## Al3Co2Cu2Ru (space group I4mm)
optB86b-vdW results
net spin moment: 0.21 Bohr magnetons per atom

## tetragonal GeMn3 (space group I4/mmm)
r²SCAN+rVV10 results
remark: not the ground state
net spin moment: 2.51 Bohr magnetons per atom
experimental value: saturation moment per atom 0.23 μB (D0_22, 298 K, composition Mn3.4Ge)

## Cu4FeS4 (space group I-42m), at p = 4.5 GPa
WC results
net spin moment: 0.44 Bohr magnetons per atom

## Ti4Co2AlGa5 (space group I4mm)
r2SCAN meta-GGA results
net spin moment: 0.11 Bohr magnetons per atom

## Al3CuSm6Zn2 (space group Cmmm)
DFT (PBEsol) results
net spin moment: 2.96 Bohr magnetons per atom

## Al3GaGe4Mn4 (space group I4mm)
LAK results
net spin moment: 0.95 Bohr magnetons per atom

## stannite-type CuInMn2Se4 (space group I-42m)
AM05 results
net spin moment: 0.00 Bohr magnetons per atom

## S4VZr (space group Cm)
HSE06+D3(BJ) results
net spin moment: 0.17 Bohr magnetons per atom

## BaCrF6 (space group R-3m), -1% biaxial strain in the (0001) plane
r²SCAN+rVV10 results
net spin moment: 0.25 Bohr magnetons per atom

## Cu3Au-type MnPt3, +0.8% (110) biaxial strain
r2SCAN meta-GGA results
net spin moment: 1.16 Bohr magnetons per atom
experimental value: unstrained MnPt3 (Cu3Au type, Pm-3m): saturation moment per atom 1.03 μB (77 K)

## Co2GeRuSi2 (space group P4mm)
DFT-LDA results
net spin moment: 0.00 Bohr magnetons per atom

## Ba3CaFe2Se9 (space group P3m1)
rMS-RPBEl results
remark: not the ground state
net spin moment: 0.00 Bohr magnetons per atom

## CoFe2Ni2Pt (space group P4mm), -2.4% (110) biaxial strain
optB88-vdW results
net spin moment: 1.42 Bohr magnetons per atom

## Fe7Pt (space group Im-3m)
DFT (PBEsol) results
net spin moment: 2.34 Bohr magnetons per atom

## AlInTiY (space group P4mm), lattice parameters set to YScInAl values
r²SCAN+D3(BJ)-ATM results
net spin moment: 0.26 Bohr magnetons per atom

## L12 TiCo3 (space group Pm-3m), -2.4% biaxial strain in the (110) plane
LAK results
remark: doubtful
net spin moment: 0.70 Bohr magnetons per atom